Computed values

At the PBEsol level, antiperovskite Ca3SnO ((110)-plane biaxial strain: +1.5%) shows an energy relative to the unstrained cell of 3.845 meV/atom and a mean in-plane stress, positive in tension of 2.005 GPa.
According to BEEF-vdW, tetragonal In2GaP2As (I-4m2, tetragonal) ((001)-plane biaxial strain: -1.5%) has an energy relative to the unstrained cell of 3.369 meV/atom and a mean in-plane stress, positive in tension of -1.373 GPa.
At the PBEsol level, In2Al2PAs3 (P3m1) (+2.4% biaxial strain in the (10-10) plane) shows an energy relative to the unstrained cell of 11.13 meV/atom and a mean in-plane stress, positive in tension of 2.939 GPa.
According to SevenNet-0 (machine-learned potential), trigonal GeSn2 (P3m1, trigonal) (uniaxially strained by +3% along [0001]) has an energy relative to the unstrained cell of 2.950 meV/atom and a uniaxial stress, positive in tension of 0.974 GPa.
According to PBEsol+D3(BJ), cinnabar HgTe (+2.4% shear deformation between [11-20] and [0001]) has an energy relative to the unstrained cell of 1.253 meV/atom and a shear stress of 0.598 GPa.
At the PBEsol level, LaYTa2O8 (P2) (+2.4% biaxial strain in the (001) plane) shows an energy relative to the unstrained cell of 10.34 meV/atom and a mean in-plane stress, positive in tension of 5.120 GPa.
At the SCAN+rVV10 level, Ge3S5Se (Cm) (+1% biaxial strain in the (001) plane) shows an energy relative to the unstrained cell of 0.993 meV/atom and a mean in-plane stress, positive in tension of 0.809 GPa.
At the MACE-MPA-0+D3(BJ) (machine-learned potential) level, 27R-SiC (R3m, rhombohedral) ((0001)-plane biaxial strain: -1.6%) shows an energy relative to the unstrained cell of 9.833 meV/atom and a mean in-plane stress, positive in tension of -9.789 GPa.
At the vdW-DF level, monoclinic NaSr2LaSe4 (P2/m, monoclinic) ((001)-plane biaxial strain: -0.5%) shows an energy relative to the unstrained cell of 0.330 meV/atom and a mean in-plane stress, positive in tension of -0.348 GPa.
At the mBEEF level, rhombohedral FrYSe2 (R-3m, rhombohedral) (+1.6% axial strain along [11-20] at fixed cross-section) shows an energy relative to the unstrained cell of 1.440 meV/atom and a uniaxial stress, positive in tension of 1.044 GPa.
At the PBEsol level, trigonal Al3PAsSb (P3m1, trigonal) (under biaxial strain of +2.4% in the (11-20) plane, other dimensions fixed) shows an energy relative to the unstrained cell of 13.40 meV/atom and a mean in-plane stress, positive in tension of 3.590 GPa.
According to r²SCAN+rVV10, orthorhombic Mg2C3 (Pnnm, orthorhombic) (under biaxial strain of -3.6% in the (001) plane, other dimensions fixed) has an energy relative to the unstrained cell of 28.33 meV/atom and a mean in-plane stress, positive in tension of -10.70 GPa.
According to MACE-MPA-0 (machine-learned potential), tetragonal Ga2Te5 (I4/m, tetragonal) (+2.25% axial strain along [100] at fixed cross-section) has an energy relative to the unstrained cell of 1.682 meV/atom and a uniaxial stress, positive in tension of 0.707 GPa.
According to PET-OMAD-S (machine-learned potential), rhombohedral Hf2V3Pt (R-3m, rhombohedral) (uniaxially strained by -1.5% along [0001]) has an energy relative to the unstrained cell of 2.233 meV/atom and a uniaxial stress, positive in tension of -2.984 GPa.
According to BLYP, γ-Mg2GeO4 (uniaxially strained by -1.5% along [001]) has an energy relative to the unstrained cell of 1.462 meV/atom and a uniaxial stress, positive in tension of -2.955 GPa.
According to r2SCAN, HfZrO4 (I-4m2) (+1.5% biaxial strain in the (001) plane) has an energy relative to the unstrained cell of 5.527 meV/atom and a mean in-plane stress, positive in tension of 4.309 GPa.
According to r²SCAN+D3(BJ)-ATM, ZnN6 (P21/c) (-1.5% uniaxial strain along [010]) has an energy relative to the unstrained cell of 0.221 meV/atom and a uniaxial stress, positive in tension of -0.363 GPa.
At the SevenNet-0 (machine-learned potential) level, rhombohedral VNbMoP3 (R3, rhombohedral) (under biaxial strain of +1.6% in the (0001) plane, other dimensions fixed) shows an energy relative to the unstrained cell of 6.999 meV/atom and a mean in-plane stress, positive in tension of 4.554 GPa.
At the r2SCAN level, Cd3Zn4Se7 (R3m) (-2% biaxial strain in the (0001) plane) shows an energy relative to the unstrained cell of 6.679 meV/atom and a mean in-plane stress, positive in tension of -2.168 GPa.
At the r2SCAN level, NbVO5 (Ama2) (+3.6% biaxial strain in the (001) plane, other dimensions held) shows an energy relative to the unstrained cell of 24.19 meV/atom and a mean in-plane stress, positive in tension of 5.132 GPa.
According to TM, MgSiO3 post-perovskite (Cmcm, orthorhombic) (+2.25% shear deformation between [010] and [100]) has an energy relative to the unstrained cell of 1.215 meV/atom and a shear stress of 2.108 GPa.
At the LDA level, tetragonal MgScNO (P4/mmm, tetragonal) (+2.4% axial strain along [001] at fixed cross-section) shows an energy relative to the unstrained cell of 6.175 meV/atom and a uniaxial stress, positive in tension of 8.079 GPa.
According to MACE-MPA-0 (machine-learned potential), YScIn2N4 (C2/m) (-1.2% biaxial strain in the (001) plane) has an energy relative to the unstrained cell of 2.850 meV/atom and a mean in-plane stress, positive in tension of -2.987 GPa.
At the vdW-DF2 level, NiAs-type BaO ((10-10)-plane biaxial strain: -1%) shows an energy relative to the unstrained cell of 1.912 meV/atom and a mean in-plane stress, positive in tension of -1.282 GPa.
At the PET-OMAD-S (machine-learned potential) level, monoclinic SiO2 (P21/c, monoclinic) (under biaxial strain of -2.4% in the (001) plane, other dimensions fixed) shows an energy relative to the unstrained cell of 1.895 meV/atom and a mean in-plane stress, positive in tension of -0.871 GPa.
According to SCAN+rVV10, cubic TiRhAs (F-43m, cubic) (uniaxially strained by -1% along [111]) has an energy relative to the unstrained cell of 0.884 meV/atom and a uniaxial stress, positive in tension of -2.018 GPa.
At the PET-MAD-S 1.6 (machine-learned potential) level, orthorhombic BaCuAs2 (Cmcm, orthorhombic) ((001)-plane biaxial strain: -0.5%) shows an energy relative to the unstrained cell of 0.409 meV/atom and a mean in-plane stress, positive in tension of -0.580 GPa.
According to PBEsol, tetragonal ordered Mg0.5Cd0.25Zn0.25Se (P-4m2, tetragonal) (under biaxial strain of +2% in the (110) plane, other dimensions fixed) has an energy relative to the unstrained cell of 6.843 meV/atom and a mean in-plane stress, positive in tension of 2.053 GPa.
At the PBEsol level, gamma-CsPbI3 (Pnma) (-2.4% uniaxial strain along [100]) shows an energy relative to the unstrained cell of 0.799 meV/atom and a uniaxial stress, positive in tension of -0.254 GPa.
At the PET-OMat-S (machine-learned potential) level, rhombohedral ordered YTe0.5Se0.5 (R3m, rhombohedral) (uniaxially strained by -1.5% along [11-20]) shows an energy relative to the unstrained cell of 1.136 meV/atom and a uniaxial stress, positive in tension of -0.894 GPa.
At the PET-OMAD-S (machine-learned potential) level, wurtzite ZnO (P63mc) (+1.6% biaxial strain in the (11-20) plane) shows an energy relative to the unstrained cell of 3.341 meV/atom and a mean in-plane stress, positive in tension of 2.898 GPa.
At the SevenNet-0 (machine-learned potential) level, Ba3Sr3As2PBr3 (Cm) (+1.2% biaxial strain in the (010) plane) shows an energy relative to the unstrained cell of 1.372 meV/atom and a mean in-plane stress, positive in tension of 0.491 GPa.